First-principles data

compound; symmetry; system; theory; result
HfTaNbC3; P3m1; (11-20)-oriented surface, 6.4 Å slab; PBEsol; "average nearest-neighbour interatomic distance 2.112 Å; geometric slab thickness excluding atomic radii 4.754 Å; smallest interatomic separation 2.051 Å"
HfNbS4; P2/m; two-dimensional crystal, 1 ML; PBE+D3(BJ); "average nearest-neighbour interatomic distance 2.491 Å; vertical height h between the lowest and highest atoms 3.028 Å; unit cell dimension a 3.454 Å; b-axis lattice constant 6.020 Å"
rutile GeO2; P42/mnm; (001) surface, 8.7 Å film; PBE; "average nearest-neighbour interatomic distance 1.839 Å; geometric slab thickness excluding atomic radii 7.654 Å; smallest interatomic separation 1.809 Å"
ordered In0.5Ga0.5As0.5Sb0.5; P3m1; (11-20)-oriented surface, 6.4 Å slab; PBEsol; "average nearest-neighbour interatomic distance 2.533 Å; geometric slab thickness excluding atomic radii 4.828 Å; smallest interatomic separation 2.409 Å"